Compound & Symmetry & System & Theory & IP [eV] \\
\hline
Ca$_{2}$YGaTe$_{5}$ (1 0 0) surface & Cmc2$_{1}$, orthorhombic & top layer Ca$_{2}$YGaTe$_{5}$, then Ca$_{2}$YGaTe$_{5}$, from the bulk band edges & HSE06 & 5.36 \\
HgCdSe$_{2}$ (1 0 0) surface & Pmn2$_{1}$, orthorhombic & top layer HgCdSe$_{2}$, then HgCdSe$_{2}$, from the bulk band edges & HSE06 & 5.88 \\